Compound; Space group; Method; Theoretical band gap [eV]; experimental value
silver aluminum telluride AgAlTe2; I-42d; HSE06@PBE; 1.9; band gap 2.27 eV